DFT results

Formula, Case, Theory, Remark, Activation energy from the local Arrhenius slope for gaseous product desorption at 250 °C [eV], log10 of the rate coefficient for desorption of the gaseous product in s⁻¹ at 250 °C
"amorphous SiO2 with 4.1 OH per nm², carrying the product of O-H* + Ru(C6H6)(chd) → O-Ru(C6H6)(chd·H)*", "reaction Ru(C6H6)(chd·H)* + H2 → RuH(C6H6)(chd·H)* + H* (with that H on an atom that held the fragment, and then RuC12H16 leaves to the gas), 1.45 nm² cell, gas at 10 Pa", transition-state theory on HSE06-D3(BJ)//r²SCAN+rVV10, not checked against measurements; one patch of a glass that a learned potential made; the precursor's own reaction is doubtful; the reference surface relaxed to a lower form; the slab has a lower form; with estimated vibrations, 1.40, 5.6
"amorphous Si₃N₄ with F and NH surface densities of 4.3 and 4.3 nm⁻², respectively", "reaction Mo(CO)6 → Mo(CO)5* + CO, 1.16 nm² cell, gas at 10 Pa", transition-state theory on HSE06-D3(BJ)//r²SCAN+rVV10, not checked against measurements; its edge-sharing tetrahedra may be unusually reactive; one patch of a glass that a learned potential made; the slab has a lower form, 0.18, 12.7